crystal  symmetry  theory  result
AgCl5Cs2Sn  Ima2, No. 46  r2SCAN  electron DOS mass 2.05 m0; electron effective mass in the lightest direction 0.51 m0; effective electron mass mn* in the direction of largest mass 9.47 m0; vertical energy gap from the conduction band edge to the next band up 0.18 eV; hole density-of-states effective mass 0.72 m0; hole effective mass in the lightest direction 0.70 m0
Cl7Cs2Cu  I4/mmm, No. 139  r2SCAN+rVV10  net magnetization 0.00 μB per atom
Cl6NbRb  F-43m, No. 216  r2SCAN+rVV10  formation energy -1.80 eV per atom
HfLiSn  P63/mmc, No. 194  r2SCAN  net magnetization 0.00 μB per atom
Br5In4Rb  P4/mmm, No. 123  r2SCAN+rVV10  formation energy -0.95 eV per atom
BeNaSb  P63/mmc, No. 194  r2SCAN  calculated Eg 1.22 eV
AsBiBr2Cd  P3m1, No. 156  r2SCAN+D4  electron effective mass m* 0.12 m0
CsP2PtRb  Cmcm, No. 63  HSE06  calculated Eg 1.54 eV